Calculated properties

Zn2NI (Pnma) was studied in G0W0 from r2SCAN, where its calculated difference between the direct and fundamental G0W0 band gaps without excitonic effects equals 0.05 eV.
BiNbSbSe6 (P-1) was studied in r2SCAN+rVV10, where its atomic volume equals 27.3 A^3/atom.
α-SnO (P4/nmm) was studied in r2SCAN+rVV10, where its average discharge voltage to a 1.5 V cutoff vs. Li metal equals 1.95 V, its specific capacity Q for Li at potentials ≥ 1.5 V equals 133 mAh/g, its relative volume change upon reaction with lithium down to 1.5 V equals 24 % and its proportion of total capacity available from complete Sn reduction equals 100 %.
Within r²SCAN, PdPtCu2 (Fm-3m) is found to have a total magnetic moment per atom of 0.00 μB per atom.
Within HSE06, Mg7NiMn6O14 (R-3) is found to have an E_form of -2.30 eV atom⁻¹.
BiMg2Fe3O9 (P6322) was studied in r2SCAN+U (remark: the magnetic order is undecided), where its maximum local moment m_max equals 3.79 μB, its Js equals 0.00 T and its energy advantage of parallel spin alignment over the best alternative arrangement equals -216 meV per magnetic atom.
MoNi3As3 (C2/m) was studied in r2SCAN+rVV10, where its total magnetic moment per atom equals 0.00 μB per atom.
Within r2SCAN+U+rVV10, BiNi2TiO6 (P212121) is found to have an E_form of -1.79 eV atom⁻¹.
Within r²SCAN, Ca2BiCl (P63/mmc) is found to have a density ρ of 4.33 g/cm3 and an E_coh of 3.47 eV atom⁻¹.
Within r²SCAN, Fe8Ge2Si9 (Cmmm) is found to have an atomic volume of 11.9 A^3/atom.
Within HSE06, Er6CoBr10 (P-1) (remark: 4f levels left out) is found to have a calculated direct band gap of 0.71 eV.
Within r2SCAN+U, Mg3CoAl2O8 (C2/m) is found to have an E_form of -2.73 eV atom⁻¹.